Calculations on HfSiAs (P4/nmm) with r2SCAN yield a line resistivity at 8 nm linewidth and 300 K (square cross-section, r2SCAN) of 29.3 μΩ cm.
Calculations on Ca2As (R-3m) with r2SCAN yield an enthalpy of formation of -1.02 eV per atom.